r2SCAN ΔSCF on r2SCAN+rVV10 geometries run on clean (110)-oriented RuAl surface, surface Ru atom (bonded to 6 Al and 4 Ru, and to Si and Cl of the adsorbate; 0.2 Å above the adsorbate-free surface's top heavy atom) beside reacted SiMe3Cl (split into C2H6Si (on Ru), CH3 (on Ru) and Cl (on Al and Ru)), surface coverage 1.00 nm⁻² (remark: its lab check passed, but had no case like this; other products may be lower) finished: core-level Ru 3d5/2 binding-energy shift (relative to the substrate's own line) = 0.29 eV, initial-state part of the Ru 3d5/2 shift (relative to the substrate's own line) = 0.29 eV, final-state (screening) part of the Ru 3d5/2 shift (relative to the substrate's own line) = 0.00 eV
PBEsol ΔSCF on r2SCAN+rVV10 geometries run on SiO2 (amorphous, 4.1 surface OH per nm²), Ru atom (in a molecule with no bond to the surface; bonded to 8 C) of intact adsorbed RuCpEt(CO)2, surface coverage 0.69 nm⁻² (remark: not checked against measurements; one small patch, and a learned potential made the glass; the surface is metastable, as it has a lower form; less sure for a transition metal in a compound) finished: core-level Ru 3d5/2 binding-energy shift (relative to Ru bonded to 8 C in gaseous RuCpEt(CO)2) = -0.45 eV
RPBE ΔSCF on r2SCAN+rVV10 geometries run on bare Ru(0001) slab, Ru atom (in C14H17Ru; bonded to 10 C) of the adsorbed product of the step Ru(EtCp)2 → C14H17Ru* + H* (Ru(EtCp)2 dissociates at a C-H bond of an ethyl's CH3), surface coverage 0.99 nm⁻² (remark: not checked against measurements; the product may have lower forms; a charge-transfer final state, so the main line may lie higher; less sure for a transition metal in a compound) finished: core-level Ru 3d5/2 binding-energy shift (relative to Ru bonded to 10 C in gaseous Ru(EtCp)2, after adding the adsorbate-free surface's work function) = -0.18 eV
HSE06 ΔSCF on r2SCAN+rVV10 geometries run on hydroxylated (-111) surface of monoclinic HfO2 with 2.3 terminal and 2.3 bridging OH groups per nm², Ru atom (bonded to 10 C) of intact adsorbed (2,4-dimethylpentadienyl)(ethylcyclopentadienyl)ruthenium, surface coverage 0.76 nm⁻² (remark: not checked against measurements; less sure for a transition metal in a compound) finished: core-level Ru 3d5/2 binding-energy shift (relative to Ru bonded to 10 C in gaseous Ru(EtCp)(dmpd)) = 0.03 eV
RPBE ΔSCF on r2SCAN+rVV10 geometries run on bare Cu(111) slab, Ru atom (in C5H5Ru; bonded to 5 C, and to 4 Cu of the surface) of the adsorbed product of the step RuCp2 → Ru(C5H5)* + C5H5*, surface coverage 1.14 nm⁻² (remark: not checked against measurements; the product may have lower forms; less sure for a transition metal in a compound) finished: core-level Ru 3d5/2 binding-energy shift (relative to Ru bonded to 10 C in gaseous RuCp2, after adding the adsorbate-free surface's work function) = -1.69 eV
RPBE ΔSCF on r2SCAN+rVV10 geometries run on bare Ir(111) slab, Ru atom (in C10H8Ru; bonded to 10 C, and to 2 Ir of the surface) of reacted RuCp2 (split into C10H8Ru (on Ir) and 2 × H (on Ir)), surface coverage 0.98 nm⁻² (remark: not checked against measurements; other products may be lower; less sure for a transition metal in a compound) finished: core-level Ru 3d5/2 binding-energy shift (relative to Ru bonded to 10 C in gaseous RuCp2, after adding the adsorbate-free surface's work function) = 0.37 eV
RPBE ΔSCF on r2SCAN+rVV10 geometries run on bare Mo(110) slab, Ru atom (bonded to 4 O) of intact adsorbed RuO4, surface coverage 0.89 nm⁻² (remark: not checked against measurements; partly dissociated, with a bond stretched by over 18%; at best metastable, as a reacted form is lower; less sure for a transition metal in a compound) finished: core-level Ru 3d5/2 binding-energy shift (relative to Ru bonded to 4 O in gaseous RuO4, after adding the adsorbate-free surface's work function) = -9.65 eV